Calculated properties

compound	symmetry	functional	result
Al₂AgPt₂Zr₃Mg	Amm2	PBEsol	Debye temperature ΘD from the average sound velocity 326.5 K
SnZn₂In₃	P4/mmm	r2SCAN+SOC	ΔHf 0.14 eV per atom